Simulation summary

At the r²SCAN level, K₂MgSe₂O₆ in #166 (T = 300 K) shows a cubic forces at classical thermal displacements percent of harmonic of 17, a four phonon percent of heat carrying phonons scattering of 25 and a tunnelling percent of conductivity of 17.